{"compound": "wurtzite beryllium oxide", "system": "H_O", "method": "r2SCAN meta-GGA", "remark": "this charge state isn't settled", "shortest H–Be bond length, q = -3 [Å]": 1.35, "distance of the H atom from the lattice site, charge -3 [Å]": 1.45}